Calculated properties

r2SCAN gives the vanadium boride VB (Pnma, orthorhombic) an electronic density of states near the Fermi level (within about 0.4 eV) of 0.279 states/eV per atom.
MACE-MPA-0 (machine-learned potential) gives the molybdenum aluminum carbide Mo2AlC (R3m, rhombohedral) a G_VRH of 95.67 GPa, a modulus of elasticity (Hill average) of 245.3 GPa, an elastic modulus C11 of 291.7 GPa, an elastic modulus C12 of 112.0 GPa, an elastic modulus C13 of 136.0 GPa and an elastic modulus C33 of 349.1 GPa.
HSE06 predicts that a neutral thallium antisite on the molybdenum site (TlMo) (5-fold site) in TlMo2O2Cl7 (P-1, triclinic) (24 atoms/cell) has a calculated HOMO-LUMO energy gap ΔEHL of 0.632 eV, a net spin magnetisation per cell of 1 μ_B and a maximum local spin moment of 0.858 μ_B.
HSE06 predicts that intermetallic LaAu2ZnGa (I-4m2, tetragonal) has an electronic density of states near the Fermi level (within about 0.2 eV) of 0.533 states/eV per atom.
LDA+U predicts that a sheet of NpSeO5 has an ionization potential of 7.60 eV.
HSE06 gives the (11-20) surface of AgCu2 (P3112) (8.4 Å film) a calculated band gap of 0.00 eV.
HSE06 predicts that Nb2Ni3Si (P63/mmc) has an electronic density of states near the Fermi level (within about 0.4 eV) of 0.941 states/eV per atom.
PBEsol predicts that Fe substituting for Co (8-fold site) in Co5Si3 (P63/mcm) (1 in 20) has an electronic density of states near the Fermi level (within about 0.4 eV) of 0.944 states/eV per atom, a spin polarization around the Fermi energy of -43.68 %, a net spin magnetisation per cell of 11.83 μ_B and a maximum local spin moment of 1.101 μ_B.
OFR2 gives a neutral O interstitial in In5As2Sb3 (C2/m) (30-atom cell, from the pure elements) (remark: doubtful: it includes the strain energy of another functional's geometry) a formation energy E_f of -1.72 eV.
HSE06 gives the (110) surface of Ti3AlO (Cmcm) (8.7 Å film) an electronic density of states near the Fermi level (within about 0.2 eV) of 0.568 states/eV per atom.
r2SCAN gives the cesium silver gold bromide Cs2AgAuBr6 (I4/mmm, tetragonal) a D_calc of 5.071 g cm⁻³, an average nearest-neighbor distance of 2.772 Å, a lattice constant a of 7.681 Å, a lattice constant c of 11.66 Å and a mean shortest distance from Br to any other atom of 2.499 Å.
LAK gives a neutral Nb vacancy in YNbNi2Sn2 (R3m) (24-atom cell, from the pure elements) (remark: doubtful: it includes the strain energy of another functional's geometry) a formation energy E_f of 3.02 eV.